{"compound": "F at the Σ11 (332)[1-10] symmetric tilt grain boundary in fcc Cu", "system": "substitutional (Cu replaced), solute loading 0.83 atoms per nm²", "method": "LAK + Landauer transport", "remark": "the same calculation in r2SCAN missed its lab check on pure metals' clean boundaries; may not be converged", "increase in resistance-area product over the clean boundary [fΩ m²]": 0.092, "RA product [fΩ m²]": 0.279, "mean reflection coefficient for electrons [%]": 23.8, "Landauer conductance per unit area [×10¹⁵ S/m²]": 0.8540}
{"compound": "Ru segregated at the fcc Ir Σ5 (310)[001] symmetric tilt GB", "system": "substitutional (Ir replaced), solute loading 4.28 atoms per nm²", "method": "LAK + Landauer transport", "remark": "the same calculation in r2SCAN missed its lab check on pure metals' clean boundaries; may not be converged", "increase in resistance-area product over the clean boundary [fΩ m²]": 0.047, "RA product [fΩ m²]": 0.867, "mean reflection coefficient for electrons [%]": 63.6, "Landauer conductance per unit area [×10¹⁵ S/m²]": 0.7338}
{"compound": "P at the Σ3 symmetric tilt GB (coherent twin, plane (112), axis [1-10]) in bcc W", "system": "substitutional (W replaced), solute loading 8.13 atoms per nm²", "method": "PBEsol + Landauer transport", "remark": "the same calculation in r2SCAN missed its lab check on pure metals' clean boundaries; the solute changed the boundary's structure; may not be converged", "increase in resistance-area product over the clean boundary [fΩ m²]": 0.849, "RA product [fΩ m²]": 1.81, "mean reflection coefficient for electrons [%]": 62.6, "Landauer conductance per unit area [×10¹⁵ S/m²]": 0.3451}
{"compound": "Ag at the Σ11(113)[1-10] STGB in bcc Mo", "system": "substitutional (Mo replaced), solute loading 1.01 atoms per nm²", "method": "r²SCAN + Landauer transport", "remark": "this method missed its lab check on pure metals' clean boundaries; may not be converged", "increase in resistance-area product over the clean boundary [fΩ m²]": 0.024, "RA product [fΩ m²]": 0.882, "mean reflection coefficient for electrons [%]": 51.8, "Landauer conductance per unit area [×10¹⁵ S/m²]": 0.5876}
{"compound": "NiAl (CsCl structure) Σ3 (111)[1-10] STGB containing Mg substituted for Ni", "system": "areal solute density 7.04 atoms/nm²", "method": "r²SCAN + Landauer transport", "remark": "this method missed its lab check on pure metals' clean boundaries; the solute changed the boundary's structure; may not be converged", "increase in resistance-area product over the clean boundary [fΩ m²]": 1.11, "RA product [fΩ m²]": 1.81, "mean reflection coefficient for electrons [%]": 66.1, "Landauer conductance per unit area [×10¹⁵ S/m²]": 0.3658}